Si4C3Ge (space group Amm2, no. 38), As on the Ge site (As_Ge), 1 in 4 by r2SCAN meta-GGA -> substitution energy -0.66 eV
WMoS3Se (space group Cm), Fe substituting for Mo (next to 5 S and 1 Se), 1 in 4 by rev-vdW-DF2 -> substitution energy 2.71 eV
diantimony triselenide (space group Pnma, no. 62), As on the Se site (As_Se) (3-fold site), 1 in 24 by PET-OMAD-S+D3(BJ) (machine-learned potential) -> substitution energy 0.98 eV
LaHg2 (space group P6/mmm, no. 191), Ca on the La site (Ca_La), under -3% of biaxial strain in the (0001) plane, 1 in 12 by PET-OMat-S (machine-learned potential) -> substitution energy 0.12 eV
Co2NiSi6 (space group P-3m1, no. 164), As on the Si site (As_Si) (next to 4 Co), 1 in 24 by PET-OMat-S (machine-learned potential) -> substitution energy 0.81 eV
BiFe2AlO6 (space group R3), Ti substituting for Fe (site 1 of 2), 1 in 8 by r2SCAN meta-GGA (remark: doubtful: it includes the strain energy of another functional's geometry) -> substitution energy -4.38 eV
RuAl2 (space group Fddd, no. 70), Zn on the Al site (Zn_Al), 1 in 16 by WC (remark: doubtful: it includes the strain energy of another functional's geometry) -> substitution energy 1.14 eV
Bi3Se4 (space group R-3m, no. 166), Sb on the Bi site (Sb_Bi) (site 1 of 2), 1 in 12 by PBE+D3(BJ) -> substitution energy 0.32 eV
Pt (space group Fm-3m), Pd substituting for Pt, 1 in 27 by AM05 (remark: doubtful: it includes the strain energy of another functional's geometry) -> substitution energy -0.09 eV
rock-salt LiCl (space group Fm-3m), Mg substituting for Li, 1 in 16 by DFT (PBEsol) -> substitution energy 3.18 eV
ZrTiCu2 (space group Cm, no. 8), Li on the Cu site (Li_Cu) (site 1 of 3), 1 in 12 by DFT (PBEsol) -> substitution energy 1.04 eV
periclase (magnesium monoxide), Sb on the Mg site (Sb_Mg), 1 in 27 by r2SCAN meta-GGA (remark: doubtful: it includes the strain energy of another functional's geometry) -> substitution energy 10.14 eV
Ti2CN (space group P4/mmm, no. 123), Zr on the Ti site (Zr_Ti) (next to 4 C and 2 N), 1 in 16 by MACE-MPA-0 (machine-learned potential) -> substitution energy 0.71 eV
InBP2 (space group R3m, no. 160), Sn on the In site (Sn_In), 1 in 7 by PET-OMat-S (machine-learned potential) -> substitution energy 0.28 eV
Co3Ni2Si10 (space group P-1, no. 2), Cu on the Ni site (Cu_Ni), 1 in 4 by DFT (PBE) -> substitution energy 1.58 eV
Zr2GeSiO8 (space group I-4, no. 82), Ta on the Zr site (Ta_Zr) (site 1 of 2), 1 in 4 by DFT (PBE) (remark: doubtful: it includes the strain energy of another functional's geometry) -> substitution energy 3.46 eV